First-principles data

## Pd2YSi2(100) surface (space group I4/mmm), 12.3 Å thick layer
r²SCAN results
mean nearest-neighbor separation: 2.523 Å
slab thickness between the outermost nuclei: 10.63 Å
closest atom–atom distance: 2.311 Å

## Al2Ti6C, (111) thin film, ~14 Å thick, indexed on the ordered crystal's axes, outermost Al replaced by Ga
GGA-PBEsol results
mean nearest-neighbor separation: 2.245 Å
separation of the outermost nuclei along the surface normal: 11.87 Å
first-neighbor distance from a substitutional site to the film's host atoms: 2.886 Å